B4 ZnO, potassium-on-zinc substitution, defects of charge -1 at 1×10²⁰ cm⁻³, no scattering by free electrons or holes, mean over crystal directions; PBEsol (partly with r2SCAN force constants) + T-matrix and Boltzmann transport (remark: the same calculation in r2SCAN missed its lab check on dopants that give free carriers; the defect's scattering is probably a little low); κL reduction at 300 K 36 %; increase in thermal resistivity at 300 K 12 m K/kW
HfSiO4 [I41/amd], Y–Si complex (Y_Hf–Si_Hf), charge 0, spin 1/2, about Cs symmetry, nucleus: Si with 4 O at 1.59 to 1.70 Å, 1.7 Å from the atom with the most spin; DD-PBE0 on HSE06 geometries (remark: a lower, rearranged state exists; the isotropic part lacks core polarization); Fermi-contact hyperfine coupling a for silicon-29 30.6 MHz; silicon-29 dipolar hyperfine coupling constant (A∥ − A_iso)/2 -1.06 MHz
initially clean Rh(100) after adsorption of 3.5 H atoms per nm², 1.15 nm² cell; r2SCAN+rVV10 (remark: its electronic state is in doubt; this method missed its lab check on level shifts); WF 5.35 eV; work function shift with respect to the unmodified surface 0.15 eV
unsupported w-GaN(0001) film (P6_3mc, 3 cation layers), 2×2 cell, with 3 × (OH⁻ added on the positive face and H⁺ added on the negative face) per 35 Å² cell; r2SCAN on r2SCAN+rVV10 geometries (remark: not checked against measurements; sensitive to the arrangement of H); E_vac(P+ face) − E_vac(P− face) 0.64 eV
SiCl2I2* dissociation to SiCl2I* and I* on NiSi(010) with mixed Ni/Si termination (indexed with b < a < c); RPBE//rev-vdW-DF2 (remark: not checked against measurements); ΔE_rxn (species adsorbed separately) -1.27 eV
monoclinic ZrO2, S replacing O (S_O), charge +1, spin 1/2, on the O site with 3 Zr at a mean 2.09 Å, about C1 symmetry; r2SCAN on HSE06 geometries (remark: this charge is never the stable one); net spin magnetization summed over all O sites 0.45 electrons; net spin magnetization summed over all S sites 0.53 electrons; net spin magnetization summed over all Zr sites 0.02 electrons
RhSi [P213], free-standing [111] nanowire (d = 1.3 nm), 84 atoms per repeat, as Rh42Si42, 300 K, current along the wire; r2SCAN meta-GGA (remark: not checked against measurements; partly reconstructed from the ideal cut); conductance in the ballistic limit 2.01 G₀; area-specific ballistic conductance G_bal/A 0.117 ×10¹⁵ S/m²; bulk-normalized ballistic conductance per area 1.17; fraction of bulk conductivity at the same constant scattering time 0.381
oxygen vacancy near the a-La2O3/a-HfO2 interface, 1.3 Å into the amorphous HfO2 from interface 1, at a site bonded to 3 Hf + 1 La, Fermi level at the VBM of amorphous La2O3, against O2 molecules; HISS (remark: one site in one model; not checked against measurements); formation energy of the defect with charge q = 0 6.81 eV; formation energy of the defect with charge q = -1 11.56 eV
H-terminated Ge(110) (one H per surface Ge atom), etch step (*Ge)(*GeH)2Ge• + FNO(g) → (*Ge)(*GeH)2GeF + NO(g) (the dangling bond taking F from FNO), 1.36 nm² cell; r2SCAN+rVV10 (remark: its k-points omit Γ, so the gap may be too wide); highest occupied level of the slab relative to the vacuum level before reaction -4.88 eV; vacuum-referenced lowest unoccupied eigenvalue of the slab prior to the step -4.07 eV; E_HOMO of the reacted slab (E_vac = 0, any gas product removed) -5.18 eV; position of the slab's lowest empty electronic level after the step and loss of any gaseous product (vacuum level set to zero) -3.05 eV
hydroxylated anatase TiO2(001) surface (4.7 terminal OH/nm²), intact adsorbed XeF2, coverage 0.78 per nm²; r2SCAN on r2SCAN+rVV10 geometries (remark: the real surface's full reconstruction is left out; at best metastable, as a reacted form is lower); adsorption-induced vacuum level shift ΔE_vac (relative to the surface without adsorbate) -0.25 eV
Si2N2O [Cmc21], Al on Si's site next to a vacancy of N, charge 0, C1 symmetry, atom: the defect's Al, with 1 O and 2 N as neighbours; r2SCAN meta-GGA; largest eigenvalue of the on-site force-constant matrix (all other atoms held fixed) 41.3 eV/Å²; on-site IFC (intermediate axis, other atoms fixed) 32.6 eV/Å²; on-site IFC (softest axis, other atoms fixed) 4.36 eV/Å²
otherwise H-terminated Si(110), band of the bend of SiH bonded to three Si (2 modes per cell) beside the reacting site before the step SbH3(g) → SbH2* + H* (at two bonded surface atoms (bare Si and bare Si)), 1.3 nm² cell; DFT (PBEsol) (remark: not checked against measurements; rough, from few k-points); IIR per cell (in-plane, x + y) 550 km/mol
Si dangling bond (backed by two Si and one O) with added O near the interface of HfSiO4 on Si(001), 0.6 Å into the Si from interface 2, the lower (001) face of Si against HfSiO4; HISS (remark: one site in one model; the site was built around H, so may be tight; a lower structure may be missing; the passivant also bonds to other atoms; includes a wider rearrangement of the stack; not checked against measurements); binding energy referenced to a single O atom in vacuum (p-type limit with EF at the Si VBM, positive for exothermic binding) 6.57 eV; binding energy Eb with respect to a free O atom (EF at Si mid-gap, Eb > 0 if bound) 7.76 eV; binding energy referenced to a single O atom in vacuum (n-type limit with EF at the Si CBM, positive for exothermic binding) 8.46 eV
ordered AlSb0.125As0.875 [F-43m], Zn replacing Al (Zn_Al), an ordered alloy, on the 16e site with 3 As + 1 Sb neighbours at a mean 2.49 Å, with the pure elements as reservoirs; HSE06 hybrid DFT (remark: not checked against measurements); formation energy with the Fermi level at midgap 0.86 eV; equilibrium charge state for a mid-gap Fermi level -1 e; defect formation energy of the 0 charge state for EF at the valence band edge 1.28 eV; defect formation energy of the -1 charge state for EF at the valence band edge 1.69 eV
zinc-blende GaP, Cd–Cd complex (Cd_Ga–Cd_Ga), charge -1, spin 1/2, about C2v symmetry, nucleus: P with 4 Ga at 2.36 to 2.37 Å, 7.72 Å from the atom with the most spin, mean of 2 alike; DD-PBE0 on HSE06 geometries (remark: the isotropic part lacks core polarization); ³¹P Fermi contact hyperfine constant 12.3 MHz; axial hyperfine parameter b of phosphorus-31 (with A∥ = a + 2b) 11.6 MHz
amorphous In-Zn oxide (In:Zn = 5:1), O atom (bonded to 4 In; 3.05 Å from the defect) at an O vacancy holding two H (charge 0; as two H on metals; the missing O was bonded to 3 In; nearest metals In at 1.8 Å, In at 2.3 Å, In at 2.4 Å, In at 3.1 Å and In at 3.3 Å); HSE06 on r2SCAN geometries (remark: such values missed their lab check; a learned potential made the glass; the sign means little, as η is near 1); ¹⁷O quadrupolar coupling constant C_Q 2.47 MHz
substitutionally Ti-doped Zn2SnO4 (P4122) (6.25% of Zn sites, 1.5×10²¹ cm⁻³), periodic array of neutral dopants, site beside 6 O, at the undoped r2SCAN lattice, site symmetry 2, no spin-orbit coupling; r2SCAN meta-GGA (remark: not checked against measurements); Ē_d,maj − EV of the lowest Ti d level in the CB 2.89 eV; bottom edge of the lowest Ti d level (majority spin) in the CB relative to the VBM 2.80 eV; top of the lowest titanium d level, majority spin, in the conduction band, above the valence band edge 3.05 eV; electron filling of the lowest-lying majority-spin titanium d level within the conduction band 100 %; share on Ti of the lowest majority-spin Ti d level in the conduction band 77 %
protolysis reaction Al(CH3)2Cl(g) + HN(CH3)2(g) → Al(N(CH3)2)(CH3)Cl(g) + CH4(g); ωB97X-D3(BJ); entropy of activation at 298 K and 1 bar (singlet pathway, from separated reactants) -173.4 J/(mol K); ΔZPVE from the separated reactants to the singlet TS -5.2 kJ mol⁻¹
TaN(100) (cubic, clean, distorted), surface Ta atom (bonded to 5 N, and to Ge of the adsorbate; 0.6 Å below the adsorbate-free surface's top heavy atom) beside reacted GeCl4 (split into Cl2Ge (on Ta) and 2 × Cl (on Ta)), coverage 0.65 per nm²; PBEsol ΔSCF on r2SCAN+rVV10 geometries (remark: its lab check passed, but had no case like this; the thin slab distorts; the surface is metastable, as it has a lower form; the slab is probably too thin, so it may be 0.4 eV off; other products may be lower); Ta 4f7/2 binding energy shift relative to the substrate peak -0.59 eV
alpha-quartz SiO2 [P3221], H–S complex (H_i–S_O), net spin 1 μB at charge 0 and 0 μB at charge -1, in a metastable form at charge 0; r2SCAN meta-GGA (remark: one charge is never the lowest (negative U); such barriers missed their lab check, and real ones can be far lower); height of the crossing point above the initial-state minimum in the configuration coordinate diagram, electron capture at q = 0 1.88 eV; nonradiative electron capture barrier in the Marcus approximation, charge state 0 before capture 0.83 eV; Marcus barrier height for hole trapping at the defect with charge -1 0.69 eV
RhAl [Pm-3m], Nb migration by the vacancy mechanism, on Al's site, paired with a vacancy of Al; optB86b-vdW on r2SCAN geometries (remark: not checked against measurements); vacancy–solute binding energy, positive for attraction 0.15 eV
AlH3I adsorbed on the ZrAl3(110) surface, D0₂₃ structure, Al-terminated; r2SCAN+rVV10//rev-vdW-DF2 (remark: the same calculation in rev-vdW-DF2 missed its lab check); formation energy E_f with respect to solid aluminum and gaseous HI and H2 -2.62 eV
layered hexagonal (held flat) Al0.67Sc0.33N with C on 4.17% of the anion sites and O on 4.17% of the anion sites, stress-free, one quasi-random Al32Sc16C2N44O2 cell; DFT-LDA (remark: not checked against measurements); lattice parameter a 3.403 Å; c-axis length 4.268 Å
reaction MoO2(acac)2* → MoO2(CH3C(O)CHC(CH2)O)(acac)* + H* on Mo(321) precovered with 5.4 CH3 per nm², 1.67 nm² cell, acac: acetylacetonate; harmonic transition-state theory on optB88-vdW//rev-vdW-DF2 (remark: the same calculation in rev-vdW-DF2 missed its lab check on clean surfaces' barriers; the layer rearranges into a higher form than its reference, and a lower one may exist; a stray imaginary mode, so a lower structure may lie near; the search may have missed a lower arrangement of the layer; may be too fast, as any rise to the separated fragments isn't counted); base-10 logarithm of the forward reaction rate constant in s⁻¹ at 200 °C 7.8; base-10 logarithm of the forward reaction rate constant in s⁻¹ at 300 °C 8.9; base-10 logarithm of the forward reaction rate constant in s⁻¹ at 400 °C 9.7